Computed values

clean Mo(110) surface, P atom (bonded to 4 Mo of the surface) of reacted PH3 (split into P (on Mo) and 3 × H (on Mo)), adsorption density 0.89 nm⁻² by r²SCAN ΔSCF on r²SCAN+rVV10 geometries (remark: its lab check passed, but had no case like this; other products may be lower) -> P 2p3/2 binding energy (referenced to the Fermi level, calibrated to one measured line) 127.97 eV
TiN(100) (clean surface), P atom (bonded to 3 H, and to Ti of the surface) of intact adsorbed PH3, adsorption density 0.86 nm⁻² by PBEsol ΔSCF on r²SCAN+rVV10 geometries (remark: its lab check passed, but had no case like this) -> P 2p3/2 binding energy (referenced to the Fermi level, calibrated to one measured line) 131.69 eV